Within a mean-field microkinetic model on rev-vdW-DF2 (worse than guessing on published processes), thermal atomic layer deposition of Ir on Ir(111) from IrH(PF₃)₄ and H₂O₂, with IrH(PF₃)₄ dosed first (doses: 10 Pa for 2 s then 100 Pa for 10 s, with 5 s purges) (remark: this model missed its lab check; etching; that may be false, as this functional puts deposition too far uphill; the outcome rests on a by-product's vapour pressure, which is very unsure; etching may be this functional's error) is found to have a net GPC (Ir, 400 °C) of -4.7 atoms/nm².